{"compound": "monoclinic hafnium(IV) oxide", "space_group": "P21/c", "system": "Ni(i) defect, net magnetization 1 μB (q = +1), 0 μB (q = 0)", "method": "DFT-HSE06", "remark": "a lower electronic state was found; such values missed their lab check", "Franck–Condon energy EFC in final charge state +1, from the ground-state geometry of initial charge state 0 [eV]": 1.73, "Franck–Condon energy EFC in final charge state 0, from the ground-state geometry of initial charge state +1 [eV]": 2.02}
{"compound": "diamond cubic elemental silicon", "system": "N(Si)–S(Si) center, net magnetization 0 μB (q = +1), 1 μB (q = 0)", "method": "HISS", "remark": "depends on the cell's size; such values missed their lab check", "Franck–Condon energy EFC in final charge state +1, from the ground-state geometry of initial charge state 0 [eV]": 0.02, "mean number of phonons emitted (Huang–Rhys factor) on relaxing in charge state +1 from the charge 0 geometry": 0.62, "effective phonon frequency ħΩ for charge state +1 in the +1/0 configuration coordinate diagram [meV]": 30, "Franck–Condon energy EFC in final charge state 0, from the ground-state geometry of initial charge state +1 [eV]": 0.02, "mean number of phonons emitted (Huang–Rhys factor) on relaxing in charge state 0 from the charge +1 geometry": 0.59, "effective phonon frequency ħΩ for charge state 0 in the +1/0 configuration coordinate diagram [meV]": 28}
{"compound": "wurtzite AlN", "space_group": "P63mc", "system": "Ge on Al's site next to a vacancy of N, net spin 0 μB at charge -2 and 1 μB at charge -3", "method": "HISS", "remark": "such values missed their lab check", "Franck–Condon energy EFC in final charge state -2, from the ground-state geometry of initial charge state -3 [eV]": 0.87, "mean number of phonons emitted (Huang–Rhys factor) on relaxing in charge state -2 from the charge -3 geometry": 24, "effective phonon frequency ħΩ for charge state -2 in the -2/-3 configuration coordinate diagram [meV]": 31, "Franck–Condon energy EFC in final charge state -3, from the ground-state geometry of initial charge state -2 [eV]": 1.15, "mean number of phonons emitted (Huang–Rhys factor) on relaxing in charge state -3 from the charge -2 geometry": 33, "effective phonon frequency ħΩ for charge state -3 in the -2/-3 configuration coordinate diagram [meV]": 31}
{"compound": "4H-carborundum", "system": "Ge(Si)–S(C) center, C(h) and Si(h) sites, M = 0 μB (q = +2) and 1 μB (q = +1)", "method": "DD-r²SCAN", "remark": "the pair isn't bound at some charges; from an extrapolated curve; such values missed their lab check", "Franck–Condon energy EFC in final charge state +1, from the ground-state geometry of initial charge state +2 [eV]": 0.43, "mean number of phonons emitted (Huang–Rhys factor) on relaxing in charge state +1 from the charge +2 geometry": 8.3}
{"compound": "HfZrO4", "space_group": "Pc", "system": "vacancy of O next to a vacancy of O, on the O site with 2 Hf + 1 Zr neighbours at a mean 2.11 Å and the O site with 2 Hf + 2 Zr neighbours at a mean 2.19 Å, net spin 1 μB at charge +3 and 0 μB at charge +2, in a metastable form at charge +3", "method": "HISS", "remark": "one charge is never the lowest (negative U); the pair isn't bound at some charges; such values missed their lab check", "Franck–Condon energy EFC in final charge state +3, from the ground-state geometry of initial charge state +2 [eV]": 1.07, "mean number of phonons emitted (Huang–Rhys factor) on relaxing in charge state +3 from the charge +2 geometry": 30, "effective phonon frequency ħΩ for charge state +3 in the +3/+2 configuration coordinate diagram [meV]": 30, "Franck–Condon energy EFC in final charge state +2, from the ground-state geometry of initial charge state +3 [eV]": 1.04, "mean number of phonons emitted (Huang–Rhys factor) on relaxing in charge state +2 from the charge +3 geometry": 28, "effective phonon frequency ħΩ for charge state +2 in the +3/+2 configuration coordinate diagram [meV]": 30}
{"compound": "quartz (silicon(IV) oxide)", "space_group": "P3221", "system": "P(Si)–P(Si) center, overall spin moment 1 μB when the defect charge is -1, 0 μB when it is -2, metastable arrangement when it is -1", "method": "DFT-HSE06", "remark": "one charge is never the lowest (negative U); such values missed their lab check", "Franck–Condon energy EFC in final charge state -1, from the ground-state geometry of initial charge state -2 [eV]": 1.75, "Franck–Condon energy EFC in final charge state -2, from the ground-state geometry of initial charge state -1 [eV]": 1.85}